Computed values

Compound	Symmetry	Case	Theory	Remark	Result
Fe (110) coating on baddeleyite-structured ZrO2 (−111)	-	-	r²SCAN+rVV10 with HSE06 band edges	-	Schottky barrier to the conduction band 1.38 eV
Al0.0625Ga0.9375As0.4375Sb0.5625/In0.4375Al0.0625Ga0.5As0.875Sb0.125 on InP(001)	-	-	HSE06+SOC	-	ΔEc (second layer relative to the first layer) -0.479 eV; ΔEv (first layer relative to the second layer) 0.287 eV; calculated band gap of the first layer 0.777 eV; calculated band gap of the second layer 0.585 eV
cubic MgS (100) on pyroxene-type BiGaO3 (001)	-	-	r²SCAN+rVV10	-	W_sep 1.00 J m⁻²; smallest cross-interface atomic separation 1.97 Å; interfacial dipole -0.00924 eV
P63/mmc MnAs(10-10) on Fm-3m NaBr(100)	-	-	r²SCAN+rVV10	this method failed a lab check: work of separation	W_sep 0.207 J m⁻²
cubic CaF2 (111) on monoclinic LaNbO4 (110), fit 2	-	-	r²SCAN+rVV10	-	W_sep 0.661 J m⁻²; smallest cross-interface atomic separation 2.40 Å; interfacial dipole 0.611 eV
LuBO3	P63/m	-	DD-RSH-CAM with spin-orbit coupling	-	calculated bandgap energy 8.00 eV
Ni2BeZn	P4/mmm	partner: GaN(10-10)	r²SCAN with HSE06's edges	-	electron Schottky barrier at the interface with GaN(10−10) from r2SCAN using HSE06 band edges 1.50 eV; Schottky barrier height for holes φBp at the GaN(10−10) contact, calculated with r2SCAN and HSE06 band-edge positions 1.70 eV
orthorhombic FeAl6 (111) on trigonal MgI2 (0001)	-	-	r²SCAN+rVV10	-	smallest cross-interface atomic separation 3.51 Å; interfacial dipole 0.461 eV